DFT results

compound; symmetry; system; functional; remark; E_f [eV]
ScHfRhZn intermetallic; F-43m, No. 216; neutral hafnium on the zinc site, 32-atom simulation cell, with respect to the elemental phases; PBEsol; -; 1.51
Ca2IrO4; Cmmm; neutral O vacancy (5-fold site), 28-atom cell, from the pure elements; HSE06; doubtful: it includes the strain energy of another functional's geometry; 4.36
TiPdNiAl intermetallic; F-43m, No. 216; neutral titanium-site vacancy, 32-atom simulation cell, with respect to the elemental phases; mBEEF; -; 1.67
Pd4Zn2GaSn intermetallic; P4/mmm, No. 123; neutral palladium on the zinc site (14-fold site), 32-atom simulation cell, with respect to the elemental phases; r2SCAN; -; -0.45
NbVO5; P4/nmm; neutral O vacancy (next to 1 Nb), 28-atom cell, from the pure elements; PBEsol; -; 4.25
Au3Ag5In4 intermetallic; P3m1, No. 156; neutral indium-site vacancy (site 3 of 4), 48-atom simulation cell, with respect to the elemental phases; SevenNet-l3i5 (machine-learned potential); -; 0.07
In4Al2N3P3; Cm; neutral In vacancy (next to 1 N and 3 P), 36-atom cell, from the pure elements; r2SCAN; -; 2.59
Ti6GeSi2; P31m; neutral Ge vacancy, 54-atom cell, from the pure elements; r2SCAN; -; 2.77
NbCoAl intermetallic; Amm2, No. 38; neutral cobalt on the niobium site (next to 5 Al, 7 Co and 4 Nb), 36-atom simulation cell, with respect to the elemental phases; PET-OMat-S (machine-learned potential); -; 0.61
Tl3AsSe3; R3m; neutral Tl vacancy, 28-atom cell, from the pure elements; r2SCAN; -; 1.56
Al7P2As5; I-4m2, No. 119; neutral aluminum-site vacancy (site 1 of 4), 70-atom simulation cell, with respect to the elemental phases; PBEsol; -; 4.25
hafnium zirconium titanium nitride Hf3ZrTi2N6; P4/mmm, No. 123; neutral nitrogen-site vacancy (next to 2 Hf and 4 Ti), 48-atom simulation cell, with respect to the elemental phases; PET-OMat-S (machine-learned potential); -; 2.86
Yb3Pd4 intermetallic; R-3, No. 148; neutral ytterbium on the palladium site (site 1 of 3), supercell size: 28 atoms, chemical potential limit: Pd-rich; MACE-MPA-0 (machine-learned potential); -; 3.24
calcium iridium boride Ca2Ir5B4; Fmmm, No. 69; neutral iridium-site vacancy (site 3 of 3), 44-atom simulation cell, with respect to the elemental phases; r2SCAN; -; 3.19
Zn4SSeTe2; Pmm2, No. 25; neutral selenium on the sulfur site, 32-atom simulation cell, with respect to the elemental phases; LDA; doubtful: it includes the strain energy of another functional's geometry; 0.31
La2RhPtP2; P3m1; neutral Rh-on-P antisite (next to 3 Rh), 54-atom cell, from the pure elements; PET-MAD-S 1.6 (machine-learned potential); -; 2.52